Simulation summary

DFT (r2SCAN) run on indium in the (001) face of silicon at −3.7 percent strain with the hydrogen chemical potential set to Δμ = −0.12 eV finished: γ = 0.397 J/m², clearing potential Δμ_clear = -1.03 eV, mean value of the surface stress = 1.02 N/m, distance in chemical potential to a phase boundary = 0.013 eV, energy of segregation = -0.627 eV